crystal & symmetry & functional & result \\
\hline
NdNi2Ge2 & No. 139 & DFT (r2SCAN) & bulk modulus B 123 GPa \\
tetragonal EuAu$_{2}$Al$_{2}$ & P4/nmm & DFT (r2SCAN) & ħω_p 3.85 eV; RMS Fermi velocity 4.38 ×10⁵ m/s; interconnect figure of merit ρλ 15.4 ×10⁻¹⁶ Ω m²; plasma frequency along the direction where it is lowest 2.86 eV; maximum plasma energy ħω_p 4.26 eV; best-axis ρλ 12.9 ×10⁻¹⁶ Ω m² \\
HfZrCo2 & P4/mmm & DFT (r2SCAN) & ε′(633 nm) 9.0; absorptive part ε$_{2}$ of the complex permittivity for 633 nm light 15 \\
orthorhombic VMnFe$_{14}$ & Cmmm & DFT (r2SCAN) & E$_{form}$ -0.01 eV atom⁻¹ \\
tetragonal Sr$_{5}$BiNi$_{2}$O$_{10}$ & I4/mmm & r2SCAN+U & bulk modulus B 109 GPa \\
orthorhombic CsHgInF$_{6}$ & Imma & DFT (r2SCAN) & atomic volume 19.4 Å³ per atom \\
orthorhombic HfRhAu$_{2}$ & Cmcm & DFT (r2SCAN) & atomic volume 16.8 Å³ per atom \\
orthorhombic Sc$_{3}$Zn$_{2}$Al & Cmmm & DFT (r2SCAN) & unscreened free-carrier plasma energy ħω_p 3.62 eV; lowest bare plasma energy over all polarisations 3.37 eV; lowest bulk plasmon energy 13.76 eV; plasmonic quality factor −ε$_{1}$/ε$_{2}$ at 633 nm 0.01; fraction of incident sunlight absorbed by an opaque specimen 47 %; visible light transmittance of a 10 nm film 24 % \\